Simulation summary

monoclinic lanthanum dititanate (La2Ti2O7) (space group C2/m, no. 12) by r²SCAN → strongest infrared line wavenumber 643 cm⁻¹, intensity of the strongest IR band 3620 km/mol, total infrared intensity 13383 km/mol, frequency of the highest polar LO mode 901 cm⁻¹
monoclinic Ge(BF4)2 (space group C2, no. 5) by r²SCAN+rVV10 and r²SCAN → strongest infrared line wavenumber 1216 cm⁻¹, intensity of the strongest IR band 930 km/mol, total infrared intensity 5725 km/mol, frequency of the highest polar LO mode 1306 cm⁻¹
orthorhombic Ca2MnAs2 (space group Cmc2_1, no. 36) by r²SCAN and PBEsol+U → strongest infrared line wavenumber 199 cm⁻¹, intensity of the strongest IR band 401 km/mol, total infrared intensity 1568 km/mol, frequency of the highest polar LO mode 264 cm⁻¹
tetragonal ZrWO4 (space group I4_1/amd, no. 141) by r²SCAN+U and HSE06 → strongest infrared line wavenumber 326 cm⁻¹, intensity of the strongest IR band 4002 km/mol, total infrared intensity 6462 km/mol, frequency of the highest polar LO mode 650 cm⁻¹
DyBi2O4Cl (space group P4/mmm) by r²SCAN → strongest infrared line wavenumber 277 cm⁻¹, intensity of the strongest IR band 4155 km/mol, total infrared intensity 6778 km/mol, frequency of the highest polar LO mode 551 cm⁻¹
orthorhombic Na3VOS3 (space group Pnma, no. 62) by r²SCAN → strongest infrared line wavenumber 890 cm⁻¹, intensity of the strongest IR band 530 km/mol, total infrared intensity 2323 km/mol, frequency of the highest polar LO mode 918 cm⁻¹
monoclinic Ca2Zr3O8 (space group C2/m, no. 12) by r²SCAN → strongest infrared line wavenumber 256 cm⁻¹, intensity of the strongest IR band 2424 km/mol, total infrared intensity 12680 km/mol, frequency of the highest polar LO mode 687 cm⁻¹
monoclinic SrGeV2O8 (space group C2/c, no. 15) by r²SCAN → strongest infrared line wavenumber 732 cm⁻¹, intensity of the strongest IR band 2817 km/mol, total infrared intensity 10492 km/mol, frequency of the highest polar LO mode 1021 cm⁻¹
BaCaFe4O8 (space group P-31m) by PBEsol+U → strongest infrared line wavenumber 592 cm⁻¹, intensity of the strongest IR band 3213 km/mol, total infrared intensity 8787 km/mol, frequency of the highest polar LO mode 809 cm⁻¹
double perovskite Ca2MgTeO6 by r²SCAN → strongest infrared line wavenumber 421 cm⁻¹, intensity of the strongest IR band 788 km/mol, total infrared intensity 6540 km/mol, frequency of the highest polar LO mode 763 cm⁻¹
fluorite cadmium(II) fluoride by r²SCAN → strongest infrared line wavenumber 224 cm⁻¹, intensity of the strongest IR band 615 km/mol, total infrared intensity 615 km/mol, frequency of the highest polar LO mode 388 cm⁻¹; vs lab value: zone-centre LO phonon = 381 cm⁻¹ (fluorite, far-IR reflectance)
CaMg5S6 (space group C2/m) by r²SCAN → strongest infrared line wavenumber 210 cm⁻¹, intensity of the strongest IR band 1452 km/mol, total infrared intensity 6593 km/mol, frequency of the highest polar LO mode 406 cm⁻¹
rhombohedral SrMn(CO3)2 (space group R-3, no. 148) by r²SCAN+U and HSE06 → strongest infrared line wavenumber 1410 cm⁻¹, intensity of the strongest IR band 6147 km/mol, total infrared intensity 7638 km/mol, frequency of the highest polar LO mode 1561 cm⁻¹
monoclinic bismuth nickel manganese oxide (Bi2NiMnO6) (space group C2/c, no. 15) by r²SCAN+U and PBEsol+U → strongest infrared line wavenumber 418 cm⁻¹, intensity of the strongest IR band 1226 km/mol, total infrared intensity 10381 km/mol, frequency of the highest polar LO mode 639 cm⁻¹
tetragonal Sr3Cu2O4F2 (space group I4/mmm, no. 139) by r²SCAN and HSE06 → strongest infrared line wavenumber 574 cm⁻¹, intensity of the strongest IR band 2146 km/mol, total infrared intensity 5223 km/mol, frequency of the highest polar LO mode 664 cm⁻¹
In2W3O12 (space group Pbcn) by r²SCAN → strongest infrared line wavenumber 876 cm⁻¹, intensity of the strongest IR band 3067 km/mol, total infrared intensity 11615 km/mol, frequency of the highest polar LO mode 1027 cm⁻¹
tetragonal Sr2OTe (space group P4/nmm, no. 129) by r²SCAN+rVV10 and r²SCAN → strongest infrared line wavenumber 285 cm⁻¹, intensity of the strongest IR band 1012 km/mol, total infrared intensity 1954 km/mol, frequency of the highest polar LO mode 471 cm⁻¹
monoclinic BiCdS2Br (space group C2/m, no. 12) by r²SCAN → strongest infrared line wavenumber 107 cm⁻¹, intensity of the strongest IR band 597 km/mol, total infrared intensity 2024 km/mol, frequency of the highest polar LO mode 307 cm⁻¹
hexagonal LiClO4·3H2O (space group P6_3mc, no. 186) by r²SCAN+rVV10 and r²SCAN → strongest infrared line wavenumber 3717 cm⁻¹, intensity of the strongest IR band 2902 km/mol, total infrared intensity 8927 km/mol, frequency of the highest polar LO mode 3753 cm⁻¹
monoclinic SrMoSiO5 (space group C2/c, no. 15) by r²SCAN+U and PBEsol+U → strongest infrared line wavenumber 610 cm⁻¹, intensity of the strongest IR band 2745 km/mol, total infrared intensity 9919 km/mol, frequency of the highest polar LO mode 975 cm⁻¹
monoclinic Ca4Hf4O11 (space group Pm, no. 6) by r²SCAN → strongest infrared line wavenumber 247 cm⁻¹, intensity of the strongest IR band 3292 km/mol, total infrared intensity 23423 km/mol, frequency of the highest polar LO mode 791 cm⁻¹
orthorhombic BaLaGa3O7 (space group Cmm2, no. 35) by r²SCAN → strongest infrared line wavenumber 516 cm⁻¹, intensity of the strongest IR band 885 km/mol, total infrared intensity 7317 km/mol, frequency of the highest polar LO mode 824 cm⁻¹
triclinic sodium lanthanum sulfate (NaLa(SO4)2) (space group P-1, no. 2) by r²SCAN → strongest infrared line wavenumber 1162 cm⁻¹, intensity of the strongest IR band 1370 km/mol, total infrared intensity 7543 km/mol, frequency of the highest polar LO mode 1253 cm⁻¹
monoclinic Ag2SnF8 (space group C2/m, no. 12) by r²SCAN and HSE06 → strongest infrared line wavenumber 533 cm⁻¹, intensity of the strongest IR band 598 km/mol, total infrared intensity 2640 km/mol, frequency of the highest polar LO mode 615 cm⁻¹
rhombohedral SrZn(SO4)2 (space group R-3, no. 148) by r²SCAN → strongest infrared line wavenumber 1104 cm⁻¹, intensity of the strongest IR band 3529 km/mol, total infrared intensity 6893 km/mol, frequency of the highest polar LO mode 1207 cm⁻¹
orthorhombic MgCd2O3 (space group Cmc2_1, no. 36) by r²SCAN → strongest infrared line wavenumber 335 cm⁻¹, intensity of the strongest IR band 605 km/mol, total infrared intensity 3085 km/mol, frequency of the highest polar LO mode 601 cm⁻¹
rhombohedral Zn2Al3CrO8 (space group R-3m, no. 166) by r²SCAN+U and HSE06 → strongest infrared line wavenumber 525 cm⁻¹, intensity of the strongest IR band 2336 km/mol, total infrared intensity 9647 km/mol, frequency of the highest polar LO mode 816 cm⁻¹
half-Heusler NbIrSn by r²SCAN → strongest infrared line wavenumber 194 cm⁻¹, intensity of the strongest IR band 1335 km/mol, total infrared intensity 1360 km/mol, frequency of the highest polar LO mode 239 cm⁻¹
orthorhombic CsFeBr4 (space group Pnma, no. 62) by r²SCAN+U+rVV10 and HSE06 → strongest infrared line wavenumber 282 cm⁻¹, intensity of the strongest IR band 140 km/mol, total infrared intensity 476 km/mol, frequency of the highest polar LO mode 318 cm⁻¹
rhombohedral Sr3InRhO6 (space group R-3c, no. 167) by r²SCAN → strongest infrared line wavenumber 527 cm⁻¹, intensity of the strongest IR band 1142 km/mol, total infrared intensity 6105 km/mol, frequency of the highest polar LO mode 601 cm⁻¹
trigonal WMo2Se6 (space group P3m1, no. 156) by r²SCAN+rVV10 and r²SCAN → strongest infrared line wavenumber 287 cm⁻¹, intensity of the strongest IR band 117 km/mol, total infrared intensity 212 km/mol, frequency of the highest polar LO mode 355 cm⁻¹
cubic Ag3PSe4 (space group P-43n, no. 218) by r²SCAN → strongest infrared line wavenumber 385 cm⁻¹, intensity of the strongest IR band 848 km/mol, total infrared intensity 1173 km/mol, frequency of the highest polar LO mode 397 cm⁻¹